Calculated properties

Q: What does rev-vdW-DF2 give for HMe-amd adsorbed on Sc/Si-terminated ScSi(010) (axes c < a < b) (HMe-amd: N,N'-dimethylacetamidine) (remark: the program warned about an electronic state)?
A: The shortest N-Sc distance (adsorbate N, surface Sc) is 2.00 angstrom, the shortest C-Sc distance (adsorbate C, surface Sc) is 2.40 angstrom, the longest C–N bond in the adsorbed species is 1.50 angstrom and the C-C bond length of the adsorbed species is 1.52 angstrom.

Q: What does rev-vdW-DF2 give for NH₃ on the mixed aluminum/scandium-terminated Al₃Sc (111) surface?
A: The shortest N-Sc distance (adsorbate N, surface Sc) is 2.36 angstrom and the internal N-H bond length of the adsorbate is 1.02 angstrom.